Computed values

[DFT (PBEsol)] magnesium-doped Hf0.5Zr0.5O2 in the polar Pca2_1 phase, Mg on 6.25% of cation sites with compensating V_O on 3.12% of O sites, (111) film at 0% biaxial strain, one quasi-random Hf15Zr15Mg2O62 cell, uniform polarization reversal with the polar and spacer layers swapping roles (remark: not checked against measurements): energy barrier to polarisation reversal, ΔEb = 50.8 meV per formula unit, ΔE(reversed − initial), same dopant site occupancy = 38.9 meV per formula unit, ½ΔP on switching, c-axis component = 45.6 μC cm⁻²
[HSE06 hybrid DFT] cassiterite (O2Sn), Os-on-Sn substitution (OsSn), charge +3, spin 1/2, about D2h symmetry, nucleus: O with 1 Os at 1.85 Å and 2 Sn at 2.26 to 2.27 Å, 1.85 Å from the atom with the most spin, mean of 2 alike: ¹⁷O HFC principal value Aii (lowest in magnitude) = 0.15 MHz, principal component of A(¹⁷O) with the second-largest magnitude = -2.22 MHz, ¹⁷O principal hyperfine coupling constant (largest in magnitude) = 6.29 MHz, A_iso^core(¹⁷O) = -3.45 MHz
[HSE06 hybrid DFT] cubic GaP, Cr-on-Ga substitution (CrGa), charge -2, spin 5/2, about Td symmetry, nucleus: Ga with 4 P at 2.35 to 2.36 Å, 7.72 Å from the atom with the most spin, mean of 12 alike (remark: the isotropic part lacks core polarization): ⁶⁹Ga A-tensor eigenvalue of least magnitude = 2.67 MHz, middle principal value of A(⁶⁹Ga) by magnitude = 2.68 MHz, gallium-69 hyperfine parameter along the principal axis of strongest coupling = 2.97 MHz
[rev-vdW-DF2] HCOOH* dissociation to COOH* and H* on the Ru(0001) surface at a Cp precoverage of 1.3 nm⁻², 1.59 nm² cell (remark: this method missed its lab check on clean surfaces' barriers; the clean surface's cell may differ in width): ΔETS relative to the clean surface (gas-phase reference for both) = 0.05 eV
[HISS] hexagonal La2O3 (space group P-3m1, no. 164), Fe-on-La substitution (FeLa), net spin 6 μB at charge +3 and 7 μB at charge +2, in a metastable form at charge +3 (remark: the same atoms are lower as another defect; may be a broken-symmetry spin state; the host itself traps this carrier about as well; this method missed its lab check): transition level ε(3+/2+) measured from the VBM = 0.99 eV, transition level ε(3+/2+) measured down from the CBM = 4.90 eV
[HSE06 (partly with r2SCAN force constants) + T-matrix] bromellite (BeO), S-on-O substitution (SO), neutral (remark: not checked against measurements): minimum resonant phonon-scattering frequency, sharp or broad, from the phase shifts δ(ω) = 9.0 THz
[PBEsol ΔSCF on r2SCAN+rVV10 geometries] adsorbate-free W(110), surface W atom (bonded to 10 W, and to F of the adsorbate; 0.1 Å above the adsorbate-free surface's top heavy atom) beside intact adsorbed HF, coverage 0.88 per nm² (remark: its lab check passed, but had no case like this; at best metastable, as a reacted form is lower): W 4f7/2 binding energy (referenced to the Fermi level, calibrated to one measured line) = 31.34 eV, W 4f7/2 binding energy shift relative to the substrate peak = -0.05 eV
[HSE06 hybrid DFT] tetragonal (P42/nmc) ZrO2 with S on 1.56% of the anion sites, stress-free, Zr32O63S cell (remark: not checked against measurements; the tetragonal cell is distorted, and is tetragonal only on average): minimum pseudocubic lattice parameter = 5.116 angstrom, intermediate pseudo-cubic cell parameter = 5.120 angstrom, largest pseudocubic lattice parameter = 5.270 angstrom
[transition-state theory on r2SCAN+rVV10] clean GaSb(110), reaction Ga(C2H5)3(g) → Ga(C2H5)2* + C2H5* (dissociative adsorption; Ga(C2H5)2 goes to the Sb atom and C2H5 to the Ga atom) at two bonded surface atoms (bare Ga and bare Sb), 1.58 nm² cell (remark: this method missed its lab check on barriers): log10(k/s⁻¹) from the adsorbed state at 400 °C = 9.6, log10(k/s⁻¹) from the adsorbed state at 550 °C = 10.0, log10(k/s⁻¹) from the adsorbed state at 700 °C = 10.3
[DFT-LDA] a parallel bilayer of MoSi2N4 sliding from AbBcBbA BcCaCcB to AbBcBbA CaAbAaC stacking, under a vertical pressure of 2 GPa, sites lettered from the bottom, anions in capitals (remark: not checked against measurements): shear domain-wall energy per unit length in the FK model = 1.918 eV/nm, tensile domain wall energy γDW from the Frenkel-Kontorova model = 3.245 eV/nm, width of a tensile domain wall in the Frenkel–Kontorova model = 9.82 nm
[LAK on r2SCAN geometries] amorphous In2O3, O atom (neighbours In at 2.06 Å (which has 5 O), In at 2.17 Å (6 O), In at 2.20 Å (4 O); 2.69 Å from the defect) at an O vacancy with one H 2.8 Å away (charge -1; as H on metal; the missing O was bonded to 4 In; the metals nearest to the vacant site are In at 1.8 Å, In at 2.1 Å, In at 2.1 Å, In at 2.6 Å and In at 3.7 Å) (remark: such values missed their lab check; a learned potential made the glass; it may ionize in a larger cell; metals trap two of the electrons, and in HSE06 such forms are almost never as stable as charge +1): nuclear quadrupole coupling constant C_Q of ¹⁷O = 3.33 MHz, EFG asymmetry parameter η = 0.05
[LAK ΔSCF on r2SCAN geometries] a-GaZnO (Ga:Zn = 1:1), metal with a share of the trapped electrons at an O vacancy holding one H (charge -1; with two electrons trapped on metals) (remark: not checked against measurements; a learned potential made the glass; without the cell's charged background, about 0.2 eV higher per unit of positive charge; some sites include a lasting rearrangement of the glass): avg. ΔBE(Ga 2p) (29 Ga sites, vs. mean Ga BE of the defect-free film) = -0.54 eV, Ga 2p BE shift vs. the defect-free film's Ga mean (lowest of 29 Ga sites) = -1.18 eV, Ga 2p chemical shift with respect to the average Ga 2p binding energy in the defect-free film, highest of 29 sites where that atom is gallium = 0.06 eV, relative Ga 2p binding energy (Ga mean in the defect-free film set to zero), mean across the 6 sites with 2 O + 1 H coordination = -0.36 eV, Ga 2p XPS binding-energy shift from the element's average in the defect-free film (mean over the 21 sites 3-fold coordinated by O) = -0.60 eV
[DD-PBE0 on HSE06 geometries] ZrSiO4 (space group I41/amd), interstitial H next to interstitial H, charge +1, spin 1/2, about C1 symmetry, nucleus: Zr with 8 O at 2.16 to 2.49 Å, with the most spin (remark: hardly checked against measurements for such a metal; this charge is never the stable one; much of the isotropic part may be the PAW potential's error; the isotropic part is numerically unsure by about 3 MHz; the orbital term is left out, and may be large; the isotropic part lacks core polarization): ⁹¹Zr isotropic hyperfine coupling constant = 177 MHz
[B3LYP-D4/C-PCM] the first transition state in the aqueous cleavage of the Si-N bond of Si(OSiH3)3-NHSiH3 (a cluster model of silicon oxynitride) by F⁻ with NH4⁺, 3 further explicit waters, etchant at 1 mol/L, its parts already together, associative path; at this point: Si-F forms: Si–N distance to the leaving group = 1.719 angstrom, modulus of the imaginary frequency ωi = 109 1/cm, Si···F distance for the bond being formed = 2.355 angstrom, angle between the incoming and leaving groups at the reaction center = 79 °
[HSE06 ΔSCF on r2SCAN geometries] beta-Ga2O3 (space group C2/m), Ca on Ga's site next to Sn on Ga's site, charge 0, on the Ga site with 6 O at 1.94 to 2.07 Å, atom: O with 2 Ga at 1.87 to 2.07 Å, 1 Sn at 2.07 Å and 1 Ca at 2.30 Å, 2.1 Å from the defect (remark: such values missed their lab check): ΔEB(O 1s) relative to the same site in the perfect lattice = 0.02 eV, O 1s XPS chemical shift vs. the mean of all oxygen sites in the defect-free crystal = 0.12 eV
[harmonic transition-state theory on rev-vdW-DF2] the reaction Ni(iPr-dad)2* → Ni(CH3CH(CH3)NCHCHNC(CH3)CH3)(iPr-dad)* + H* on Ni(111), iPr-dad: 1,4-diisopropyl-1,4-diazabutadiene (remark: this method missed its lab check on barriers; close to its periodic image, so may depend on the cell's size; the barrier may be far too high, as the path may not begin at the reactant's lowest pose): common logarithm of the rate constant of the back reaction in s⁻¹ per site, at 300 °C and unit coverages = -1.7